crystal & system & functional & remark & energy of the activated complex relative to the reactant in the gas phase [eV] \\
\hline
HBr* → Br* + H* on Br-precovered Mo(110) (3.6 Br atoms/nm²) & surface cell area 1.12 nm² & rev-vdW-DF2 & this method missed its lab check on clean surfaces' barriers; any barrier to entering the layer is left out; the saddle is mainly another motion than the bond's breaking & -0.52 \\
Ru(CO)4(a) → Ru(CO)3(a) + CO(a) on hydrogen-precovered ruthenium (0001) at 3.9 H nm⁻² & surface cell area 1.02 nm² & r2SCAN+rVV10//rev-vdW-DF2 & the same calculation in rev-vdW-DF2 missed its lab check on clean surfaces' barriers; the search may have missed a lower arrangement of the layer; an earlier saddle may be higher & -4.34 \\
the reaction CpH* → (Cp)* + H* on Rh(111) precovered with 7.9 CO per nm² & 1.01 nm² cell & r2SCAN+rVV10//rev-vdW-DF2 & the same calculation in rev-vdW-DF2 missed its lab check on clean surfaces' barriers; any barrier to entering the layer is left out; the slab's lower magnetic state isn't used & -2.18 \\